First-principles data

rev-vdW-DF2 predicts that CH3CH2CHC* on Ru(0001) has a d(C_ads–Ru_surf), shortest of 2.01 Å and a d_max(C-C) within the adsorbate of 1.52 Å.